Calculations on the aqueous cleavage of the Si-O bond of Si(OCH3)2(CH2OC(O)(C(CH3)(=CH2)))-OCH3 by acid hydrolysis with H3O⁺ (3 further explicit waters, etchant at 1 mol/L, associative path) with r2SCAN-D4/SMD//B3LYP-D4 (remark: this method missed its lab check; probably too high, as the hydronium must stay beside the bond) yield a Gibbs energy of activation at 25 °C taken as the largest increase from the reactants or any preceding minimum of 63.1 kJ/mol and a per-bond log10 TST rate (rate in s⁻¹) for 1 M etchant at T = 25 °C of 1.7.

With r2SCAN-D4/SMD//B3LYP-D4, we obtain for the aqueous oxidation of the Si-Si bond of SiH(OH)-SiH2 in the ring SiH(OH)(SiH2)4 (a cluster model of amorphous silicon) by peracetic acid (3 additional explicit water molecules, 1 M etchant, stepwise oxidation) (remark: this method missed its lab check) a Gibbs energy of activation at 25 °C taken as the largest increase from the reactants or any preceding minimum of 68.7 kJ/mol and a per-bond log10 TST rate (rate in s⁻¹) for 1 M etchant at T = 25 °C of 0.8.